Formula; System; Theory; Remark; Result
amorphous SiO2 with 1.4 free OH per nm²; "etch step (*O)SiF3 + HCl(g) → *OH + SiClF3(g) (HCl breaking the last Si-O back bond; once the site has reacted with 2 HF), at the Si that starts bonded to F at 1.56, F at 1.57, F at 1.58 and O at 1.59 Å, whose 1.59 Å bond breaks, 1.45 nm² cell"; transition-state theory on HSE06-D3(BJ)//r2SCAN+rVV10; "r2SCAN+rVV10 missed its lab check on barriers; one patch of a glass that a learned potential made; one site of one small amorphous model; the surface is metastable, as it has a lower form"; "log10 of the reaction rate per free site in s⁻¹ from the gas phase at 1 Torr and 25 °C -14.7; log10 of the reaction rate per free site in s⁻¹ from the gas phase at 1 Torr and 250 °C -7.6; log10 of the reaction rate per free site in s⁻¹ from the gas phase at 1 Torr and 600 °C -3.7; log base 10 of the per-second reaction rate constant of the adsorbed species at 25 °C -10.7; log base 10 of the per-second reaction rate constant of the adsorbed species at 250 °C -1.1; log base 10 of the per-second reaction rate constant of the adsorbed species at 600 °C 4.0"
(0001) face of beta-Si3N4 carrying 6.0 OH and 6.0 NH groups per square nanometer; "etch step (*N)Si(OH)3 + H2O(g) → *NH + Si(OH)4(g) (H2O breaking the last Si-N back bond; once the site has reacted with 2 H2O), cell area 1.50 nm²"; transition-state theory on rev-vdW-DF2//r2SCAN+rVV10; "r2SCAN+rVV10 missed its lab check on barriers; the reference surface relaxed to a lower form; the surface is metastable, as it has a lower form"; "log10 of the reaction rate per free site in s⁻¹ from the gas phase at 1 Torr and 25 °C -18.4; log10 of the reaction rate per free site in s⁻¹ from the gas phase at 1 Torr and 250 °C -9.9; log10 of the reaction rate per free site in s⁻¹ from the gas phase at 1 Torr and 600 °C -5.2; log base 10 of the per-second reaction rate constant of the adsorbed species at 25 °C -17.0; log base 10 of the per-second reaction rate constant of the adsorbed species at 250 °C -4.4; log base 10 of the per-second reaction rate constant of the adsorbed species at 600 °C 2.3"
otherwise H-covered Si(001)-2×1 with rebonded SB steps; reaction SiH3CH3(g) → SiH3* + CH3* (dissociative adsorption) at the two atoms of the upper terrace's last dimer (bare Si and bare Si), 4.73 nm² cell; transition-state theory on HSE06-D3(BJ)//r2SCAN+rVV10 with a ωB97M-V cluster correction; "r2SCAN+rVV10 missed its lab check on barriers; a bare dimer is flat rather than buckled in some state"; "log10 of the reaction rate per free site in s⁻¹ from the gas at 1 Torr and 400 °C -5.5; log10 of the reaction rate per free site in s⁻¹ from the gas at 1 Torr and 600 °C -3.8; log10 of the reaction rate per free site in s⁻¹ from the gas at 1 Torr and 800 °C -2.7; log10 of the reaction rate per free site in s⁻¹ from the gas at 1 Torr and 1000 °C -1.9; log10[k(400 °C)/s⁻¹], starting from the adsorbed state 2.5; log10[k(600 °C)/s⁻¹], starting from the adsorbed state 4.7"
slab of Ge(111) whose top-layer atoms are each capped with one H; etch step (*Ge)GeH2Cl + HCl(g) → *GeH + GeH2Cl2(g) (HCl breaking the last Ge-Ge back bond), cell area 1.25 nm²; transition-state theory on RPBE//r2SCAN+rVV10; r2SCAN+rVV10 missed its lab check on barriers; "log10 of the reaction rate per free site in s⁻¹ from the gas phase at 1 Torr and 25 °C -28.7; log10 of the reaction rate per free site in s⁻¹ from the gas phase at 1 Torr and 250 °C -15.0; log10 of the reaction rate per free site in s⁻¹ from the gas phase at 1 Torr and 600 °C -7.6"
Si0.5Ge0.5(100)-(2×1), with one F on each dimer atom; etch step F2(g) → F (on a further Ge and a further Ge) + F (on the site's neighbour Ge), with the surface's Ge-Ge parted (the first reaction of F2 near the Si-Ge back bond of (*Ge)(*GeF)(*Si)SiF), near the site: one Ge that starts bonded to Si at 2.39, Ge at 2.44, Ge at 2.44 and Ge at 2.45 Å, 1.22 nm² cell; transition-state theory on RPBE//r2SCAN+rVV10; "r2SCAN+rVV10 missed its lab check on barriers; another bond may react more easily; one random arrangement of the alloy"; "log10 of the reaction rate per free site in s⁻¹ from the gas phase at 1 Torr and 25 °C -1.1; log10 of the reaction rate per free site in s⁻¹ from the gas phase at 1 Torr and 250 °C 0.7; log10 of the reaction rate per free site in s⁻¹ from the gas phase at 1 Torr and 600 °C 1.9"
H-terminated diamond(100)-(2×1), one H per dimer atom; etch step (*C)2(*CH)CH + HF(g) → (*C)2CHF + *CH2 (HF breaking the C-C dimer bond), cell area 1.01 nm²; transition-state theory on HSE06-D3(BJ)//r2SCAN+rVV10 with a ωB97M-V cluster correction; r2SCAN+rVV10 missed its lab check on barriers; "log10 of the reaction rate per free site in s⁻¹ from the gas phase at 1 Torr and 25 °C -46.0; log10 of the reaction rate per free site in s⁻¹ from the gas phase at 1 Torr and 250 °C -24.7; log10 of the reaction rate per free site in s⁻¹ from the gas phase at 1 Torr and 600 °C -13.3; log base 10 of the per-second reaction rate constant of the adsorbed species at 25 °C -39.4"